Computed values

Within r2SCAN meta-GGA, a (111) slab of tetragonal HfPt5Si in P4/mmm, #123 is found to have an electron work function of 4.99 eV. Within r2SCAN meta-GGA, a (001) slab of tetragonal Na2ThIr4Si4 in I4/mmm, #139 is found to have an electron work function of 2.12 eV. Within r2SCAN meta-GGA, a (011) slab of orthorhombic AgPSe in Pnma, #62 is found to have an electron work function of 5.35 eV. The (103) surface of Fe2Pt in I4/mmm was studied in r2SCAN meta-GGA, where its electron work function equals 4.77 eV. A (312) slab of tetragonal SrNi2P4 in I4/mmm, #139 (NM calculation) was studied in r2SCAN meta-GGA, where its electron work function equals 3.71 eV. Within r2SCAN meta-GGA, a (010) slab of orthorhombic Sr2CaNiCu2 in Cmcm, #63 (NM calculation) is found to have an electron work function of 2.25 eV. Within r2SCAN+rVV10, the (111) surface of Heusler Fe2TiSn in Fm-3m is found to have an electron work function of 4.54 eV. Within r2SCAN meta-GGA, a (20-21) slab of hexagonal TiNiSi in P-62m, #189 is found to have an electron work function of 4.39 eV.